## Rh3MnAs4 in Pm
r2SCAN+SOC results
net magnetization: 0.40 μB per atom

## Al3B3N4As2 in P3m1, -1.5% biaxial strain in the (0001) plane
r2SCAN+rVV10 results
D(E) averaged from about 0.4 eV below to about 0.4 eV above EF: 0.093 states/eV per atom
elastic strain energy: 6.325 meV/atom
average in-plane stress (tensile positive): -5.806 GPa